Calculated properties

Compound, Space group, Functional, σ_abs/V for a small spherical nanoparticle in water at λ = 400–700 nm [μm²/μm³], σ_abs/V for a small spherical nanoparticle in water at λ = 700–1350 nm [μm²/μm³]
HfZrSbAs, P-3m1, r²SCAN, 13, 5.9
Cu8ZnAl2, "P-1, #2", r²SCAN, 25, 0.86
CaY2Mg6, "P6/mmm, #191", r²SCAN, 26, 6.1
Y2Au2In3, "C2/m, #12", r²SCAN, 18, 4.5
Sc4HfSb5, "Immm, #71", r²SCAN+rVV10, 12, 5.8
B2 DyZn, -, r²SCAN, 16, 6.2
YTiRu2, "P4/mmm, #123", r²SCAN, 9.8, 5.7
SrAg11Zn, "C2/m, #12", r²SCAN, 32, 1.9
Au2AgGe, "Fm-3m, #225", r²SCAN, 11, 3.8
Hf6As2S, "C2/m, #12", r²SCAN, 14, 5.1
Sc4CuZn2Ga, "R-3m, #166", r²SCAN, 16, 7.7
Cu2AsS3, Cmc21, r²SCAN, 7.6, 11
Sr3ZnO, "Pm-3m, #221", r²SCAN+rVV10, 30, 18
Sc3Pd2Ga9, "Immm, #71", r²SCAN, 12, 3.3
Ca5Ir2Zn5, "C2/m, #12", r²SCAN, 24, 7.7
Sr3Pd2Au2Sn4, Immm, r²SCAN, 26, 9.5
Y4Ru3Pt, "Pmmm, #47", r²SCAN, 20, 6.4
NbV3W2, "Cmmm, #65", r²SCAN, 11, 5.1
ordered Li2Mg0.5Zn0.5Pt, "P-4m2, #115", r²SCAN, 25, 3.4
SrLa3Ni, "Pm-3m, #221", r²SCAN, 22, 6.4
Ba3WN3, "P63/m, #176", r²SCAN+rVV10, 8.2, 5.9
Sr4Au5Zn2, "P2/m, #10", r²SCAN, 26, 9.7
SrAuAl, P4/nmm, r²SCAN, 20, 5.6
AgAu10Ga2, "Fmmm, #69", r²SCAN, 24, 3.2